Simulation summary

isolated neutral Mo–Mo diatomic system, lowest state found, impact parameter b = 0, vs. Ecm / scalar-relativistic CCSD(T) (remark: not checked against measurements; less sure, as one determinant describes the pair poorly) / distance of closest approach r0 at E = 1 eV 1.605 angstrom / distance of closest approach r0 at E = 3 eV 1.559 angstrom / distance of closest approach r0 at E = 10 eV 1.462 angstrom / distance of closest approach r0 at E = 30 eV 1.315 angstrom / distance of closest approach r0 at E = 100 eV 1.108 angstrom / distance of closest approach r0 at E = 300 eV 0.902 angstrom
a-SiO2 slab with 4.1 surface OH per nm², reaction [CHO2]* + Ru(tmm)(CO)3 → [CHO2]Ru(tmm)(CO)2* + CO (Ru(tmm)(CO)3 = tricarbonyl(trimethylenemethane)ruthenium) at a full inhibitor layer of HCOOH (bound by HCOOH + OH* → CHO2* + H2O; 4.1 per nm²), less one molecule per cell,, surface cell area 1.45 nm², p = 10 Pa / transition-state theory on optB88-vdW//r2SCAN+rVV10 (remark: not checked against measurements; an unconfirmed saddle; one patch of a glass that a learned potential made; the slab has a lower form; with estimated vibrations) / base-10 logarithm of the per-site net rate in s⁻¹ at 150 °C, assuming no competing reactions -12.8 / base-10 logarithm of the per-site net rate in s⁻¹ at 250 °C, assuming no competing reactions -10.7 / base-10 logarithm of the per-site net rate in s⁻¹ at 350 °C, assuming no competing reactions -9.2
decomposition of surface-bound SiCH3 to surface-bound CH3 and silicon adatom on Ir(111) / RPBE//rev-vdW-DF2 (remark: not checked against measurements) / reaction energy with each species adsorbed separately 1.02 eV
Zr-alloyed SrTiO3 perovskite with 1 Zr on the Ti sublattice per 4 formula units, (110) epitaxial film at a biaxial misfit strain of +2%, P1 phase / r2SCAN+rVV10 (remark: not checked against measurements; for one orientation of the dopants) / calculated bandgap 2.8 eV
bare Cu(111), reaction Hf(OiPr)4 → Hf(OiPr)3* + OiPr* (Hf(OiPr)4 = tetraisopropoxohafnium) at a full inhibitor layer of acetylacetone (enol) (bound by Hacac → C5H7O2* + ½ H2; 2.7 per nm²), 1.48 nm² cell, gas at 10 Pa / transition-state theory on optB88-vdW//r2SCAN+rVV10 (remark: not checked against measurements; an unconfirmed saddle; the inhibitors move aside, over an unknown barrier; with estimated vibrations) / Arrhenius activation energy referenced to the adsorbed state at 250 °C 0.49 eV / base-10 logarithm of the unimolecular rate constant from the adsorbed state in s⁻¹ at 250 °C 8.3 / log10 of the gross forward rate per site in s⁻¹ at 250 °C, not corrected for the reverse reaction 3.5
HBr attack on a Ge(OH)3-OGe(OH)3 cluster representing GeO2 with Ge–O bond rupture in aqueous medium, extra explicit H2O: 3, etchant: 1 mol/L, preassociated, mechanism: associative / ωB97M-V/C-PCM//B3LYP-D4 (remark: this method missed its lab check; the change with temperature is unreliable) / log10 of the Eyring rate constant per bond (s⁻¹) at 80 °C and 1 M preassociated etchant 5.9
cobalt monoboride (CoB) (Pnma), structure optimized with r2SCAN, axes chosen so that a > c > b / r2SCAN + Boltzmann transport with a constant mean free path (remark: not checked against measurements; it has a gap, or nearly one, in some functional, so may be no metal) / transverse orbital magnetoresistance ratio averaged over three axes for field times mean free path of 100 T nm 2.2 % / transverse orbital magnetoresistance ratio averaged over three axes for field times mean free path of 1000 T nm 120 % / longitudinal Lorentz-force magnetoresistance Δρ/ρ0 (three-axis mean, B × mean free path = 100 T nm) 0.48 % / longitudinal Lorentz-force magnetoresistance Δρ/ρ0 (three-axis mean, B × mean free path = 1000 T nm) 12 %
gas-phase ion-pair formation e⁻ + SnEt3 → SnEt2⁻ + C2H5⁺ + e⁻ / PBE0-D3(BJ)//ωB97X-D3(BJ) (remark: not checked against measurements) / thermochemical onset at 0 K 8.82 eV
SrTiO3 (perovskite, 4 f.u.) with Ca-for-Ti substitution (×1) and O vacancy (×1), minimum-energy configuration among those sampled, fully optimized, Cm symmetry, a ≤ b ≤ c in pseudocubic notation / PBEsol (remark: the same calculation in PBEsol on the r2SCAN+rVV10 structure missed its lab check; the perovskite cell is partly reconstructed) / a-axis high-frequency permittivity ε∞ 4.83 / ε∞ along b 4.77 / c-axis electronic dielectric constant 4.53
hexagonal 4H-GdScO3, space group P31c, zero stress / HSE06 on r2SCAN+rVV10 geometries (remark: not checked against measurements; the 4H hexagonal cell's phonons weren't tested; 4f levels left out) / calculated bandgap 5.6 eV
β-Si3N4 (P63/m), interstitial Ti / DD-RSH-CAM (remark: a lower state may be missing; less sure for a partly filled d or f shell; the carriers may be the host's own; a charge may not be stable; this method missed its lab check) / triple donor level (3+/2+) above Ev 0.36 eV / triple donor level (3+/2+) below Ec 6.53 eV / transition level (0/4−) above Ev 6.32 eV / transition level (0/4−) below Ec 0.56 eV
N at the 52.2° Σ75 (3 -4 0)/(2 -11 10) asymmetric GB in bcc Mo, lowest arrangement found, 1.34 solute atoms per nm² / r2SCAN + Landauer transport (remark: this method missed its lab check on pure metals' clean boundaries) / solute contribution to the specific grain boundary resistance 0.062 fΩ m² / specific resistance 1.01 fΩ m² / mean reflection coefficient for electrons arriving from the (3 -4 0) grain 54.6 % / mean reflection coefficient for electrons arriving from the (2 -11 10) grain 53.9 % / Landauer G/A 0.5389 ×10¹⁵ S/m²
amorphous GaZnO_x (Ga/Zn = 1/2), Ga atom (neighbours O at 1.92, 1.93, 1.96 and 1.99 Å; H at 1.62 Å; nearest metal Zn at 2.97 Å; 1.62 Å from the defect) at an O vacancy holding two H (charge 0; as two H on metals; the missing O was bonded to 1 Ga and 3 Zn; nearest metals Zn at 1.6 Å, Ga at 1.9 Å, Zn at 1.9 Å, Zn at 3.0 Å and Zn at 3.2 Å) / r2SCAN ΔSCF (remark: not checked against measurements; a learned potential made the glass) / Ga 2p XPS binding energy shift vs. the mean over Ga atoms in the defect-free film -0.23 eV
InGaZnO4 in the amorphous phase, O atom (neighbours Ga at 1.85 Å (which has 4 O), Ga at 1.89 Å (4 O), Zn at 1.93 Å (4 O); 3.27 Å from the defect) at an O vacancy (charge +2; the missing O was bonded to 2 In and 1 Zn; nearest metals In at 2.2 Å, Ga at 2.4 Å, Zn at 2.7 Å, Ga at 3.0 Å and In at 3.0 Å) / r2SCAN ΔSCF (remark: not checked against measurements; a learned potential made the glass; without the cell's charged background, about 0.2 eV higher per unit of positive charge) / O 1s XPS binding energy shift vs. the mean over O atoms in the defect-free film 0.15 eV
surface reaction Al(CH3)2* + TiI4* → Al(CH3)2I* + TiI3* on the Al-terminated γ-TiAl(110) surface / r2SCAN+rVV10//rev-vdW-DF2 (remark: the same calculation in rev-vdW-DF2 missed its lab check; the energy of spin polarization is rev-vdW-DF2's; an adsorbed state has a lower form, perhaps behind a barrier; a lower minimum lies just before the saddle; no saddle, and the path may rise further; the slab's lower magnetic state isn't used; a reactant or product has no intact minimum; the top lies below the separated reactants or products) / energy of the highest point on the proposed path relative to the reactants adsorbed separately -1.93 eV
reaction Co(CH2CHCH2)* → Co* + CH2CHCH2* on Co/Si-terminated CoSi(100) precovered with 15.4 Si per nm², in-plane cell area 1.17 nm² / rev-vdW-DF2 (remark: this method puts whole depositions too far uphill; the surface itself rearranges; the layer rearranges into a higher form than its reference, and a lower one may exist) / reaction energy with each species adsorbed separately -1.26 eV